DFT results

Calculations on an isolated sheet of ordered In0.75Ga0.25Se0.75S0.25 (space group Pm) (2 layers) with HSE06+D3(BJ) yield a theoretical minimum direct energy gap of 2.004 eV and a harmonic average of the effective mass of holes over crystal directions of 5.499 m_e.

With LDA, we obtain for SnNiIn (space group F-43m) a N(E) within ~0.4 eV of EF of 0.361 states/eV per atom.

Calculations on MoNbTa2S8 (space group Pmm2) with r²SCAN+D3(BJ) yield a lattice parameter a of 3.289 Å, a unit-cell edge length b of 12.23 Å and a c-axis length of 5.711 Å.

With LDA, we obtain for a Sn substitutional on Sb in CuSbSe (space group P2_13) (1 in 8) a N(E) within ~0.4 eV of EF of 0.400 states/eV per atom.

Calculations on a neutral vacant Sn site in Sn2Au2Sr3 (space group C2/m) (28-atom cell) with HSE06 yield a N(E) within ~0.4 eV of EF of 0.405 states/eV per atom.

With MACE-MPA-0 (machine-learned potential), we obtain for the (100) face of Ga4CuRh3 (space group I4/mmm) (10.1 Å film) a surface energy per unit area of 0.90 J/m2.

With HSE06, we obtain for a F substitutional on O (site 2 of 3) in WPO5 (space group C2/c) (1 in 20) a substitutional energy of 1.13 eV.

Calculations on a Hf substitutional on Zr in NiIr2Zr (space group P4/mmm) (25% Hf) with PBEsol yield a N(E) within ~0.4 eV of EF of 0.775 states/eV per atom.

Calculations on Co5Cr (space group Cm) with MEAM (force field) yield a GH of 68.84 GPa, an E_VRH of 185.5 GPa, a Hill-averaged Poisson ratio of 0.347, a longitudinal acoustic velocity (polycrystalline average) of 5.832 km s⁻¹, a S-wave velocity of the polycrystalline material of 2.821 km s⁻¹ and a Debye temperature (elastic) of 423.2 K.

Calculations on an isolated sheet of PtSe4 with r²SCAN yield a theoretical occupied-unoccupied gap of 0.000 eV.

With MS1, we obtain for Hg2Ba (space group Imma) a N(E) within ~0.4 eV of EF of 0.702 states/eV per atom.

Calculations on the (100) face of IrRuBaGe2 (space group I-4m2) (8.5 Å film) with PBEsol (remark: doubtful) yield a N(E) within ~0.2 eV of EF of 0.634 states/eV per atom.

With r²SCAN+rVV10, we obtain for α-Li2IrO3 (space group C2/m) an atomic volume of 8.8 Å³ per atom.

Calculations on the (110) face of Mo2Ti (space group I4/mmm) (8.8 Å film) with HSE06 yield a theoretical energy band gap of 0.00 eV.

With HSE06, we obtain for a Pt substitutional on Au (site 4 of 4) in Al8Au4CaSi (space group P4mm) (1 in 8) a substitutional energy of -1.35 eV.

With HSE06, we obtain for a Sn substitutional on In in InAgLaMg (space group F-43m) (1 in 8) a substitutional energy of -0.26 eV.